Calculated properties

When MnIrO4 in P2/m, no. 10 is calculated with rVV10, the minimum Ir–neighbor distance d_min is 2.026 angstrom.